DFT results

Ni on the Ga site (NiGa) in wurtzite GaN (space group P6₃mc) (charge -1, spin 1, about C1 symmetry, nucleus: Ga with 4 N at 1.90 to 1.96 Å, 3.21 Å from the atom with the most spin) was studied in DD-PBE0 on HSE06 geometries, where its nuclear quadrupole coupling constant (NQCC) of gallium-69 equals -14.1 MHz and its spin-up minus spin-down electron count in the atom's Voronoi cell equals -0.001 electrons.